- pyrite-type PbO2(221) surface: DFT (r2SCAN) surface formation energy 0.8 J/m²
- triclinic CuIn3Se5 (space group P1, triclinic): r2SCAN+rVV10 κ_lat along the a axis at 300 K from the phonon Boltzmann equation in r2SCAN 3.07 W/(m·K), lattice thermal conductivity along the b axis at 300 K (BTE, r2SCAN) 3.21 W/(m·K), c-axis phonon thermal conductivity κph at T = 300 K (Boltzmann transport equation, r²SCAN meta-GGA) 3.59 W/(m·K), Λ50 at 300 K (phonon BTE, r2SCAN) 80.3 nm, directionally averaged lattice thermal conductivity κl at 300 K for a monoisotopic composition (Peierls–Boltzmann equation, r2SCAN) 3.29 W/(m·K), Γ_4ph/Γ_total of heat-carrying phonons at 300 K (r2SCAN, BTE) 12.0 %
- B1 SrS: DFT (r2SCAN) TDDFT absorption depth at 30.4 nm 43.5 nm, TDDFT absorption depth at 58.4 nm 14.6 nm, TDDFT reflectance at 30.4 nm 0.90 %, TDDFT reflectance at 58.4 nm 2.6 %
- MgBe2S3 (space group Cc), (101) surface: DFT (r2SCAN) surface formation energy 0.6 J/m²
- MgFeCr4O8 (space group F-43m): r2SCAN+U, with HSE06's ε∞ maximum thickness-mode coupling k_t² for longitudinal bulk acoustic waves 0.1 %, highest longitudinal piezoelectric g constant 10.6 mV m/N, (e31,f²/ε)_max 0.9 GPa, maximum thickness-shear mode (TSM) coupling k² 0.7 %
- tetragonal TaMnPd6 (space group P4/mmm, tetragonal): DFT (r2SCAN) maximum local magnetic moment 4.23 μB, Js 0.00 T, magnitude of the spin polarization at the Fermi level 0.00 %, energy of the lowest non-ferromagnetic order relative to the ferromagnetic state -29 meV per magnetic atom
- orthorhombic LuCoGe (space group Pnma, orthorhombic): DFT (r2SCAN) net spin moment 0.0 μB/atom
- TiWTc (space group Cmcm): Meep, on r2SCAN wire-grid polarisation extinction ratio for 248 nm light 33.8 dB, wire-grid polarizer transmittance at 248 nm 56 %